First-principles data

* 3C-SiC (F-43m): LAK (remark: doubtful: it includes the strain energy of another functional's geometry) relative energy vs. the R3m polymorph -0.62 meV per atom